r2SCAN meta-GGA gives Sr₄Al₂Ge₂BiAs (space group No. 6) a nearest-neighbor distance averaged over As atoms of 2.373 angstrom and a nearest-neighbor distance averaged over Bi atoms of 2.638 angstrom.

HSE06 hybrid DFT predicts that Ba₂SrIn₂As₂P₂ (space group No. 8) has a nearest-neighbor distance averaged over As atoms of 2.644 angstrom and a nearest-neighbor distance averaged over P atoms of 2.574 angstrom.